First-principles data

When cadmium aluminum oxide (CdAl2O4) [R3m] is calculated with SevenNet-0 (machine-learned potential), the formation enthalpy is -2.42 eV atom⁻¹. In the lab, CdAl2O4 (phase not stated) shows a formation enthalpy of -458.8 kcal/mol (298 K).

When In2ZnLu6 [P-62m] is calculated with r²SCAN, the formation enthalpy is -0.34 eV atom⁻¹.

We ran GAM on TiNb2Pb3O9 [P-3m1] and found that its formation enthalpy is -1.77 eV atom⁻¹.

When MoSn3Te8 [P3m1] is calculated with r²SCAN+rVV10 (remark: doubtful: it relaxed to a cell whose proportions differ from the given one's by over 8%), the formation enthalpy is -0.07 eV atom⁻¹.

We ran rVV10 on C6H5IN2 [P-1] and found that its formation enthalpy is -0.07 eV atom⁻¹.

When wurtzite AlSb [P63mc] is calculated with r²SCAN, the formation enthalpy is -0.25 eV atom⁻¹. Experiment gives AlSb (sphalerite, F-43m) a formation enthalpy of -12.44 kcal/mol (298 K, extrapolated from 800 K with constant ΔCp, solid-electrolyte emf).

We ran SCAN+rVV10 on GeSb3 [R-3m] and found that its formation enthalpy is 0.10 eV atom⁻¹.

When ordered Ca3Sn0.5Si0.5O [P4/mmm] is calculated with SOGGA11, the formation enthalpy is -1.38 eV atom⁻¹.